First-principles data

## Si2BP (space group I-42d, #122)
a fit to the RPA's screening (on r2SCAN's bands) results
range-separation parameter of the model dielectric function: 1.32 Å⁻¹

## LiBaCdInSe4 (space group I-4)
a fit to the RPA's screening (on r2SCAN's bands) results
range-separation parameter of the model dielectric function: 1.17 Å⁻¹

## La4Pd2ThTe8 (space group I-4)
a fit to the RPA's screening (on r2SCAN's bands) results
range-separation parameter of the model dielectric function: 1.25 Å⁻¹

## Dy3Al5O12 (space group Ia-3d, #230)
a fit to the RPA's screening (on r2SCAN's bands) results
range-separation parameter of the model dielectric function: 1.42 Å⁻¹

## Sr5Ta4O15 (space group P-3m1, #164)
a fit to the RPA's screening (on r2SCAN's bands) results
range-separation parameter of the model dielectric function: 1.41 Å⁻¹

## Pd2S3 (space group Pmmn, #59)
a fit to the RPA's screening (on r2SCAN's bands) results
range-separation parameter of the model dielectric function: 1.27 Å⁻¹

## β-gallium nitride
a fit to the RPA's screening (on r2SCAN's bands) results
range-separation parameter of the model dielectric function: 1.42 Å⁻¹

## BaSrMg4N4 (space group P-3m1)
a fit to the RPA's screening (on r2SCAN's bands) results
range-separation parameter of the model dielectric function: 1.29 Å⁻¹

## bismuth(III) oxide (space group Fd-3m, #227)
a fit to the RPA's screening (on r2SCAN's bands) results
range-separation parameter of the model dielectric function: 1.27 Å⁻¹

## 1T-HfS2 (space group P-3m1)
a fit to the RPA's screening (on r2SCAN's bands) results
range-separation parameter of the model dielectric function: 1.30 Å⁻¹

## tristrontium tungstate (space group R-3, #148)
a fit to the RPA's screening (on r2SCAN's bands) results
range-separation parameter of the model dielectric function: 1.35 Å⁻¹

## bismuth orthoborate (space group P21/c, #14)
a fit to the RPA's screening (on r2SCAN's bands) results
range-separation parameter of the model dielectric function: 1.33 Å⁻¹

## RaHfSe3 (space group C2/m, #12)
a fit to the RPA's screening (on r2SCAN's bands) results
range-separation parameter of the model dielectric function: 1.20 Å⁻¹

## Li2Ca2MgSn2Te6 (space group R3m, #160)
a fit to the RPA's screening (on r2SCAN's bands) results
range-separation parameter of the model dielectric function: 1.13 Å⁻¹

## MgGa2GeN4 (space group P-42m, #111)
a fit to the RPA's screening (on r2SCAN's bands) results
range-separation parameter of the model dielectric function: 1.40 Å⁻¹

## InGaS2 (space group Pmn21, #31)
a fit to the RPA's screening (on r2SCAN's bands) results
range-separation parameter of the model dielectric function: 1.24 Å⁻¹

## tin monosulfide (space group R3, #146)
a fit to the RPA's screening (on r2SCAN's bands) results
range-separation parameter of the model dielectric function: 1.20 Å⁻¹

## zinc-blende CdSe (space group F-43m)
a fit to the RPA's screening (on r2SCAN's bands) results
range-separation parameter of the model dielectric function: 1.16 Å⁻¹

## Zn6O5F2 (space group I-4m2, #119)
a fit to the RPA's screening (on r2SCAN's bands) results
range-separation parameter of the model dielectric function: 1.37 Å⁻¹

## Li7CuGa8Te16 (space group P-4)
a fit to the RPA's screening (on r2SCAN's bands) results
range-separation parameter of the model dielectric function: 1.11 Å⁻¹

## Ca3WO6 (space group R-3)
a fit to the RPA's screening (on r2SCAN's bands) results
range-separation parameter of the model dielectric function: 1.38 Å⁻¹

## orthorhombic MgSiN2 (space group Pna21)
a fit to the RPA's screening (on r2SCAN's bands) results
range-separation parameter of the model dielectric function: 1.40 Å⁻¹

## Ga5V4O16(PO4)·H2O (space group P1, #1)
a fit to the RPA's screening (on r2SCAN's bands) results
range-separation parameter of the model dielectric function: 1.22 Å⁻¹

## LiAcMo6Se6S2 (space group P1, #1)
a fit to the RPA's screening (on r2SCAN's bands) results
range-separation parameter of the model dielectric function: 1.35 Å⁻¹

## NaSbTe2 (space group Fd-3m)
a fit to the RPA's screening (on r2SCAN's bands) results
range-separation parameter of the model dielectric function: 1.12 Å⁻¹

## Hg3GaF6 (space group R-3m, #166)
a fit to the RPA's screening (on r2SCAN's bands) results
range-separation parameter of the model dielectric function: 1.25 Å⁻¹

## NaLuO2 (space group R-3m)
a fit to the RPA's screening (on r2SCAN's bands) results
range-separation parameter of the model dielectric function: 1.41 Å⁻¹

## CaMgTeSe (space group P21/m, #11)
a fit to the RPA's screening (on r2SCAN's bands) results
range-separation parameter of the model dielectric function: 1.21 Å⁻¹

## MgCdAlSi2N5 (space group P21)
a fit to the RPA's screening (on r2SCAN's bands) results
range-separation parameter of the model dielectric function: 1.41 Å⁻¹

## MgMoN2 (space group P63/mmc, #194)
a fit to the RPA's screening (on r2SCAN's bands) results
range-separation parameter of the model dielectric function: 1.50 Å⁻¹

## Ca8Cd2As2S7 (space group R-3m, #166)
a fit to the RPA's screening (on r2SCAN's bands) results
range-separation parameter of the model dielectric function: 1.26 Å⁻¹

## HgVO3 (space group P-1, #2)
a fit to the RPA's screening (on r2SCAN's bands) results
range-separation parameter of the model dielectric function: 1.35 Å⁻¹